{"compound": "RhNi4Al5", "space_group": "P4/mmm, no. 123", "system": "(110) facet, 8.2 Å thick", "method": "HSE03", "remark": "doubtful: it includes the strain energy of another functional's geometry", "surface energy σ [J/m2]": 1.77}